- non-crystalline In-Ga oxide of metal composition In:Ga = 3:1, O atom (bonded to 4 In; 2.88 Å from the defect) at an O vacancy holding two H (charge +2; as one H on metal and a hydroxyl; the missing O was bonded to 1 In and 2 Ga; nearest metals In at 1.8 Å, Ga at 1.8 Å, Ga at 2.7 Å, Ga at 2.9 Å and Ga at 3.5 Å): LAK on r²SCAN geometries (remark: such values missed their lab check; a learned potential made the glass) ¹⁷O quadrupole coupling C_Q (eQV_zz/h) 2.28 MHz
- Ga on Hf's site near the interface of amorphous HfO2 on amorphous InGaZn4O7, 6.1 Å into the amorphous HfO2 from interface 1, at a site bonded to 7 O: HSE06 (remark: one site in one model) total spin magnetization in charge state +1 0.00 μB, nearest-neighbour distance of the Ga atom (Ga–O), q = +1 1.868 Å, q_IAO(Ga), charge state +1 1.05 e
- NH2N(ads) on Rh(211): RPBE//rev-vdW-DF2 (remark: the same calculation in rev-vdW-DF2 missed its lab check) E_form using NH3 gas and H2 gas as references 1.62 eV
- Mn–F bond in gas-phase MnF: r²SCAN-D4//ωB97X-D3(BJ) (remark: not checked against measurements) bond dissociation energy (BDE) at 0 K 5.17 eV
- heterobilayer of Bi2Se3 stacked on polar α-In2Se3, 1×1 on 1×1 cells, the polar layer strained to fit, the polar layer's dipole towards Bi2Se3, which lies on its fourfold side: optB86b-vdW (remark: not checked against measurements) interlayer cohesive energy 20.71 meV/Å², d_int (distance between the layers' facing atomic planes) 2.790 Å
- the aqueous cleavage of the P-O bond of [PH(O)(OH)-OPH(O)2]⁻ by water, 3 further explicit waters, in pure water, direct path with no adduct: ωB97M-V/SMD//B3LYP-D4 (remark: this method missed its lab check) Gibbs free energy of the reactant complex relative to the separated reactants at 25 °C -3.2 kJ/mol, Gibbs energy of the transition state relative to the separated reactants (P-O forms, P-O breaks and H transfer, 25 °C) 90.1 kJ/mol, product-complex free energy at 25 °C, referenced to the free reactants -25.5 kJ/mol
- scandium trialuminide [Pm-3m, #221], substitutional Nb on the Al site (Nb(Al)): RPBE (remark: not checked against measurements) relative formation energy of Nb (most stable site = 0) under extreme Al-rich conditions, at which a native defect forms at no energy cost 2.41 eV, relative formation energy of Nb (most stable site = 0) under extreme Sc-rich conditions, at which a native defect forms at no energy cost 0.00 eV, defect formation energy relative to the lowest-energy Nb site, with chemical potentials halfway between their extremes 0.93 eV
- ZB gallium(III) arsenide, Ga-vacancy-assisted migration of Ga-site Sn, path: the lowest for long-range travel, charge -2: r²SCAN (remark: a rival form or path lies close; this method missed its lab check) minimum eigenvalue of ΔPij = Pij(saddle) − ⟨Pij(ground state)⟩, averaged over orientations, P being the elastic dipole tensor (positive for expansion) -2.9 eV, middle eigenvalue of ΔP = P_saddle − ⟨P_ground state⟩, with ⟨ ⟩ the average over orientations (positive for lattice expansion) 0.2 eV, maximum eigenvalue of the elastic dipole difference P_saddle − ⟨Pgs⟩, with ⟨ ⟩ the average over orientations (positive = expansive) 5.7 eV
- amorphous In2O3, O atom (bonded to 4 In; 3.15 Å from the defect) at an O vacancy (charge +2; the missing O was bonded to 3 In; nearest metals In at 2.1 Å, In at 2.5 Å, In at 3.3 Å, In at 3.4 Å and In at 3.5 Å): r²SCAN (remark: not checked against measurements; a learned potential made the glass; includes a lasting rearrangement of the glass; without the cell's charged background, about 0.2 eV higher per unit of positive charge; with the core hole its sign may differ) initial-state O 1s binding energy relative to the average for oxygen in the defect-free film 0.44 eV, initial-state O 1s core-level binding energy shift relative to the same atom in the defect-free structure 0.47 eV
- a-Al2O3/1L-MoS2 heterostructure, Al atom (bonded to 5 O at 1.77 to 2.01 Å; 4.8 Å into the amorphous Al2O3 from the interface) in a stack: HSE06 ΔSCF on HSE06+D3(BJ) geometries (remark: atoms' shifts narrowly missed their lab check; one small model of the interface; the frozen core made Al's shifts 12% off in test molecules) Al 2p BE shift (reference: mean peak position inside the amorphous Al2O3 film) 0.24 eV
- β-silicon nitride, complex formed by substitutional B on the Si site and substitutional B on the Si site (B(Si)–B(Si)), charge -1, spin 1/2, about Cs symmetry, nucleus: Si with 4 N at 1.73 to 1.76 Å, 3.28 Å from the atom with the most spin, mean of 4 alike: PBEsol on HSE06 geometries (remark: the isotropic part lacks core polarization) Si-29 contact hyperfine constant 3.39 MHz, ²⁹Si anisotropic HFCC A_aniso (A∥ = A_iso + 2A_aniso) -0.50 MHz
- an O vacancy near the interface of orthorhombic Hf0.5Zr0.5O2(100) on amorphous SiO2, 0.3 Å into the orthorhombic Hf0.5Zr0.5O2 from interface 1, total charge +2, reaction: H in the O vacancy + H on a nearby anion → the vacancy + H2: HISS + transition-state theory with a kT/h prefactor (remark: one path at one site in one model; an end point may not be fully relaxed; more than one step, with one saddle converged; not checked against measurements) log₁₀ of the forward reaction rate (s⁻¹) including zero-point energy at 125 °C 10.0, log₁₀ of the forward reaction rate (s⁻¹) including zero-point energy at 400 °C 11.4
- C [Fd-3m], 30° Shockley partial, Burgers vector 1/6⟨112⟩, line along ⟨110⟩, glide plane (111), core structure: shuffle set, without the glide set's core column, dipole array with cores 12 Å apart: dielectric-dependent r²SCAN hybrid on r²SCAN geometries (remark: the same calculation in HSE06 missed its lab check) energy of the highest occupied state above the bulk valence band maximum, for a bulk band gap of 5.59 eV 0.36 eV, LUMO energy above the bulk valence-band edge, with a bulk bandgap of 5.59 eV 3.37 eV
- gas-phase reaction WI6 → WI5 + I: CCSD(T)//PBE0-D3(BJ) bond dissociation enthalpy at 298 K 44.1 kJ/mol
- surface reaction CH2NC(CH3)NCH2* → CH2NC(CH3)NCH* + H* on the Ni-terminated δ-Ni2Si(100) surface (axes b < a < c): optB88-vdW//rev-vdW-DF2 (remark: not checked against measurements) reaction energy E_rxn, non-interacting separate adsorbates 0.62 eV
- the reaction Ru(CH2CHCH2)2(cod)* → Ru(CH2CHCH2)2* + cod* on Ru(0001), cod: 1,5-cyclooctadiene: harmonic transition-state theory on r²SCAN+rVV10//rev-vdW-DF2 (remark: the same calculation in rev-vdW-DF2 missed its lab check on barriers; it probably has a faster way to split; only an estimate, as no saddle converged) log10 k_fwd (s⁻¹) at 200 °C 0.3, log10 k_fwd (s⁻¹) at 300 °C 2.8, log10 k_fwd (s⁻¹) at 400 °C 4.6, log10 of the reverse rate constant in s⁻¹ at 300 °C, per site at unit coverages -26.1, reactive sticking coefficient at 300 °C (log10) 0.0
- aluminum [Fm-3m, #225], Si randomly substituted for Al, 12.0 per 100 lattice sites: PBEsol density ρ 2.83 g/cc, ΔV/V0 vs. the defect-free crystal with equal site count (uncertainty ≥ 0.5 percentage points) -1.9 %
- Sm-doped tetragonal (P42/nmc) Hf0.5Zr0.5O2 with Sm on 12.5% of cation sites and compensating vacancies on 3.12% of O sites, stress-free, one quasi-random Hf14Zr14Sm4O62 cell: LDA (remark: the same calculation in r2SCAN+rVV10 missed its lab check; the tetragonal cell is distorted, and is tetragonal only on average; nearer to cubic than to tetragonal) tr(ε^S)/3 (static, relative) 28.7, lowest principal static dielectric constant at constant strain 25.5, intermediate principal clamped static permittivity ε^S 29.4, highest principal static relative permittivity at constant strain 31.4
- [Mn(OH)4(H2O)2]⁻ in aqueous solution, octahedral, quintet: B3LYP-D4/C-PCM with no outer waters (remark: a structure keeps a stray imaginary mode) length of the O–H bond to the most positive H atom 0.970 Å, zero point energy EZP 256.8 kJ/mol, CN(Mn) 6
- SiC [P63mc], interstitial Na at the single Shockley stacking fault (4,2) on (0001), 6H polytype, Zhdanov numbers counted towards the Si face, charge +1: PBEsol on r²SCAN geometries (remark: not checked against measurements) energy of segregation from the guest's lower-energy side of the polar fault to its preferred site within or next to the fault (negative when bound) 0.043 eV
- HCl(ads) on Ir(111): rev-vdW-DF2 zero-point energy change on adsorption (ΔZPE) 0.03 eV, q_Bader(ads) 0.09 e, work function change upon adsorption at one adsorbate per 1.03 nm² -0.50 eV, upper end of the adsorbate's harmonic vibrational spectrum 2667 cm⁻¹
- acid hydrolysis of the Si–N bond in the silicon nitride cluster model Si(NH2)(OH)2-NHSiH3 by H3O⁺ in aqueous solution, 3 further explicit waters, etchant at 1 mol/L, associative path: ωB97M-V/SMD//B3LYP-D4 (remark: this method missed its lab check) ΔG(TS4) vs. separated reactants (Si–N cleavage, 25 °C) -28.1 kJ/mol, product-complex free energy at 25 °C, referenced to the free reactants -54.0 kJ/mol
- amorphous InGaZnO4, Zn atom (bonded to 4 O at 1.89 to 2.06 Å) (the lower in coupling of 2 such), defect-free, quenched sample 4: HSE06 on r²SCAN geometries (remark: such values missed their lab check; a learned potential made the glass) electric quadrupole interaction constant C_Q(⁶⁷Zn) -26.2 MHz
- the gas-phase dissociative electron attachment e⁻ + SiHFI2 → SiHI2 + F⁻: PBE0-D3(BJ)//ωB97X-D3(BJ) (remark: not checked against measurements) 0 K thermochemical threshold energy 2.82 eV